DFT results

DFT-HSE06 predicts that monoclinic Ge4S2SeTe (Cm, No. 8) (at 0.5 gigapascals) has a theoretical band gap of 0.51 eV.

DFT-r2SCAN predicts that hexagonal TiPdGe (P-62m, No. 189) ((0001) plane strained biaxially by +2.4%) has a lowest zone-center optical phonon frequency (negative if imaginary) of 72.48 1/cm.

DFT-PBEsol gives orthorhombic Ti2V3 (Fmmm, No. 69) a mean atomic volume of 14.3 Å³ per atom.

vdW-DF3-opt1 gives monoclinic Cs2HfCl4Br2 (C2/m, No. 12) a formation energy of -2.18 eV per atom.

DFT-r2SCAN gives 2H-YCuO2 (P63/mmc) (+1.6% biaxial strain in the (10-10) plane) a lowest zone-center optical phonon frequency (negative if imaginary) of 44.33 1/cm, an average κL at 300 K of 22.04 W m-1 K-1, a basal-plane (⊥ c) lattice thermal conductivity at T = 300 K of 18.23 W m-1 K-1, a lattice thermal conductivity κL along c at 300 K of 29.66 W m-1 K-1 and an isotopically pure lattice thermal conductivity κ_pure at 300 K, averaged over x, y and z of 22.43 W m-1 K-1.

TM predicts that tetragonal BeZn2HgTe4 (P-42m, No. 111) has a formation energy of -0.25 eV per atom.

SevenNet-l3i5 (machine-learned potential) gives BaPtZnAl2 (I4mm) (remark: without LO-TO splitting) a top zone-centre optical mode of 260 1/cm.

PET-OMat-S+D3(BJ) (machine-learned potential) predicts that monoclinic Mg6SSe5 (C2/m, No. 12) has an incompressibility of 68 GPa.

HISS predicts that triclinic RbSeO4 (P-1, No. 2) (constrained to the KSeO4 lattice) has a theoretical band gap of 7.25 eV.

DFT-r2SCAN gives hexagonal ScSe (P-6m2, No. 187) a formation energy of -1.73 eV per atom.

DFT-PBEsol gives orthorhombic YHfB4 (Immm, No. 71) an incompressibility of 215 GPa.

DFT-PBEsol gives tetragonal MnCo5Ni2 (I4/mmm, No. 139) (remark: without LO-TO splitting) a top zone-centre optical mode of 309 1/cm.

optB86b-vdW predicts that monoclinic MgPb2SnS4 (P2/m, No. 10) (remark: doubtful: it includes the strain energy of another functional's geometry) has a formation energy of -0.85 eV per atom.

HISS gives tetragonal Sr2CaAu (P4mm, No. 99) a theoretical band gap of 0.00 eV.

DFT-HSE06 predicts that CdZnSi2Sb4 (I-4) has a formation energy of -0.01 eV per atom.

HSE12 gives HfTiAu2 (P4mm) (-0.75% biaxial strain in the (001) plane) a theoretical band gap of 0.00 eV.